compound; space group; system; theory; result
CsZn4As3; P4/mmm; Ra_Cs, substituted fraction x = 1/4; r2SCAN meta-GGA; "lattice constant a 4.235 Å; lattice constant c 10.20 Å; mean distance from the doped site to its 20 nearest neighbours 3.985 Å; change in volume per atom -1.796 %"
Ta2Pt3S2Se8; C2/m; -; rVV10; formation energy -0.50 eV per atom